Computed values

Crystal  System  Method  Remark  Nuclear quadrupole coupling constant C_Q of ¹⁷O [MHz]  ηQ
amorphous InGaZnO4  O atom (of a hydroxyl; neighbours Ga at 1.92 Å (which has 5 O), Ga at 2.06 Å (5 O); H at 0.979 Å; 0.98 Å from the defect) at interstitial H (charge -1; as a hydroxyl; nearest metals Ga at 2.4 Å, Ga at 2.6 Å, Zn at 2.9 Å, In at 2.9 Å and Zn at 3.0 Å)  LAK on r2SCAN geometries  such values missed their lab check; a learned potential made the glass; it may ionize in a larger cell; metals trap two of the electrons, and in HSE06 such forms are almost never as stable as charge +1; includes a lasting rearrangement of the glass  7.04  0.81